First-principles data

We ran SevenNet-l3i5 (machine-learned potential) on Rh4Fe3Ge [P4/mmm, #123] (at 8 GPa) (remark: doubtful: it relaxed to a cell whose proportions differ from the given one's by over 8%) and found that its min. optical phonon freq. at Γ (imag. as negative) is 54.10 1/cm. We ran r2SCAN meta-GGA on Heusler AlCo2Ta (-2.25% biaxial strain in the (001) plane, other dimensions held) and found that its min. optical phonon freq. at Γ (imag. as negative) is 219.0 1/cm.